Simulation summary

AM05 gives MgCd₂ZnS₄ (space group #111) a minimum optical phonon frequency ω_min at the Γ point (imaginary modes negative) of 48.78 1/cm.

PBEsol gives MgSc2Rh (space group P4/mmm) a minimum optical phonon frequency ω_min at the Γ point (imaginary modes negative) of 126.6 1/cm.